Calculated properties

Formula  Symmetry  System  Method  Remark  Result  expt.
Be3CdCu3S7  R3m  -  DFT-r2SCAN  -  density of states within about 0.4 eV of the Fermi energy 0.439 states/eV per atom  -
FeCo3  Pmmn  at 5 GPa  PBEsol+DMFT  -  largest persistent d-electron local moment in the paramagnet 1.333 Bohr magnetons; instantaneous d-shell moment (maximum over sites) 2.169 Bohr magnetons; mass enhancement m*/m 2.040  -
CaCuAuSn2  P-1  -  SevenNet-0 (machine-learned potential)  -  ΔEf -0.42 eV atom⁻¹  -
ordered AuCd0.5Zn0.5  I4/mmm  -  DFT-r2SCAN  -  ΔEf -0.17 eV atom⁻¹  -
La2NiAl4Ge2  I4/mmm  -1.2% biaxial strain in the (100) plane  DFT-r2SCAN  -  computed band gap 0.00 eV  -
ScNbO4  P-4m2  -  TPSS  -  cell volume per atom 10.8 Å3/atom  -
Pt8Cu  I4/mmm  -  DFT-PBEsol  -  stiffness matrix element C33 355.2 GPa; stiffness matrix element C44 106.8 GPa; Poisson's ratio νH in the Hill approximation 0.359; isotropic aggregate VP 4.371 km s⁻¹; transverse wave speed cT in a polycrystalline solid 2.048 km s⁻¹; Debye temperature from elastic constants 280.4 K  -
TaSnSi4CGe5  R3  -  MACE-MPA-0 (machine-learned potential)  -  cell volume per atom 19.1 Å3/atom  -
Ni8N  Fm-3m  spins ferromagnetic  vdW-DF-cx  -  computed band gap 0.00 eV  -
CuCdGe2As4  I-4  -1.2% biaxial strain in the (001) plane  DFT-PBEsol  -  cell volume per atom 22.8 Å3/atom  -
VAu  P21/m  -  DFT-r2SCAN  -  length of lattice vector a 2.751 Å; lattice constant b 2.770 Å; unit-cell parameter c 8.165 Å; crystal density 13.25 g/cm3; average nearest-neighbour interatomic distance 2.616 Å; angle between the a and c axes of the conventional cell 93.14 deg  -
Ta6Te3S  Amm2  at 4 GPa  r2SCAN+D3(BJ)  -  length of lattice vector a 4.791 Å; lattice constant b 4.800 Å; unit-cell parameter c 17.59 Å; crystal density 12.32 g/cm3; average nearest-neighbour interatomic distance 2.731 Å; smallest first-neighbour distance of tantalum 2.562 Å  -
ordered Ta0.5Nb0.5  P4/nmm  -  DFT-HSE06  -  computed band gap 0.00 eV  -
ReFe  C2/m  -  DFT-r2SCAN  -  density of states within about 0.2 eV of the Fermi energy 0.998 states/eV per atom; average electron speed at the Fermi level 3.449 10⁵ m/s  -
Mo2WGa3O12  C2/m  -  SevenNet-l3i5 (machine-learned potential)  -  cell volume per atom 11.1 Å3/atom  -
rhombohedral Bi2Se3  -  -  r2SCAN+D3(BJ)  -  computed band gap 0.62 eV  band gap 0.27 eV (tetradymite, 298 K)
Bi2SbAsS6Se2  P1  -  DFT-PBEsol  doubtful  hole eff. mass (directional harmonic avg.) 1.595 m_e  -
Sr2IrPt3Al4  P-4m2  -  DFT-HSE06  -  ΔEf -1.03 eV atom⁻¹  -
C10H10Cl2CdN6O2  P-1  +2.4% biaxial strain in the (001) plane  r2SCAN+D3(BJ)  -  cell volume per atom 11.0 Å3/atom  -
Hf3B4  Immm  -  r2SCAN+SOC  -  density of states within about 0.2 eV of the Fermi energy 0.300 states/eV per atom  -
1T-HfSe2  P-3m1  -  DFT (LDA)  -  cell volume per atom 23.2 Å3/atom  -
ScAl3S4F4  P3m1  -  rVV10  -  GH 13.53 GPa; polycrystalline Young's modulus (Hill) 35.57 GPa; stiffness matrix element C11 75.87 GPa; stiffness matrix element C12 35.02 GPa; stiffness matrix element C13 24.48 GPa  -
Ba6Mo2N6O  R-3  -  DFT-r2SCAN  -  ΔEf -1.17 eV atom⁻¹  -
CuAgSn  R-3m  -  vdW-DF2  -  density of states within about 0.2 eV of the Fermi energy 0.301 states/eV per atom  -
ordered Hf0.5Zr0.5Pt6In  I4/mmm  +3% biaxial strain in the (110) plane  DFT-PBEsol  -  density of states within about 0.4 eV of the Fermi energy 0.495 states/eV per atom; ΔE vs. the undeformed cell 22.56 meV atom⁻¹; avg. in-plane stress (+ = tension) 7.114 GPa  -
ErAgTe2  P-421m  -  DFT-r2SCAN  -  net spin moment 0.75 Bohr magnetons per atom  -
Ru3Ni2Al5  P2/m  +0.75% biaxial strain in the (001) plane  DFT-r2SCAN  -  maximum distance from Ni to its first-shell neighbors 3.045 Å; perpendicular strain ε⊥ along the (001) normal -0.540 %  -
CO2  P42/mnm  -  GW (G0W0 from PBE)  -  computed band gap 10.39 eV  -
LiHfRhGe  F-43m  -  DFT-PBEsol  without LO-TO splitting  highest phonon wavenumber at q = 0 (without LO–TO splitting) 411 cm-1  -
TiTaNiAl5  P4/mmm  -  DFT-r2SCAN  -  computed band gap 0.00 eV  -
Ti7Mn2  C2/m  -  DFT-PBEsol  -  density of states within about 0.2 eV of the Fermi energy 1.061 states/eV per atom  -
ZnSnBi2  P4/mmm  -  PET-OMat-S (machine-learned potential)  -  ΔEf 0.16 eV atom⁻¹  -